Simulation summary

LAK ΔSCF on r2SCAN geometries gives an O atom (neighbours In at 2.04 Å (which has 4 O), In at 2.13 Å (5 O), In at 2.16 Å (6 O)) in amorphous InGaZnO4 of low density (5.53 g/cm³) (defect-free, quenched sample 7) (remark: not checked against measurements; a learned potential made the glass) a ΔBE(O 1s) relative to the O mean in the defect-free film of -0.33 eV.